DFT results

## SnPt₃S₆Se₂ in P3m1, No. 156, Cl substitutional on Se (site 2 of 2), site fraction 1/6
PET-OMat-S+D3(BJ) (machine-learned potential) results
substitution energy: 0.17 eV

## GeSi₂O₆ in C2, No. 5, Sb substitutional on Ge, site fraction 1/4
MACE-MPA-0 (machine-learned potential) results
substitution energy: 2.47 eV